{"formula": "ordered Mg₀.₇₅Zn₀.₂₅O", "sg": "R3̄m", "case": "substitutional nitrogen on the oxygen site (NO) (next to 3 Mg and 3 Zn), 1 in 16", "xc": "GGA-PBEsol", "total spin magnetic moment of the cell [Bohr magnetons]": 1, "largest local spin magnetic moment μ_spin [Bohr magnetons]": 0.428}
{"formula": "(010) TaPtAl₂ surface", "sg": "Pmc2₁", "case": "5.7 Å film", "xc": "r2SCAN meta-GGA", "DOS near E_F (about ±0.2 eV) [states/eV per atom]": 0.989}
{"formula": "Sn₃PbO₄", "case": "neutral tin vacancy (VSn) (site 1 of 2) in a sheet, 32-atom cell", "xc": "GGA-PBEsol", "total spin magnetic moment of the cell [Bohr magnetons]": 2, "largest local spin magnetic moment μ_spin [Bohr magnetons]": 0.101}
{"formula": "ZrVF₆", "sg": "I4/mmm", "case": "neutral native fluorine interstitial (Fᵢ), 32-atom cell, from the pure elements", "xc": "GGA-PBEsol", "E_form [eV]": -2.81}